DFT results

| Formula | Symmetry | Functional | N(E_F) with SOC [per eV per atom] |
|---|---|---|---|
| tetragonal RbCu2TeSe | I4mm | r²SCAN | 0.29 |
| monoclinic Pd3Pt2Bi2 | C2/m | r²SCAN | 0.63 |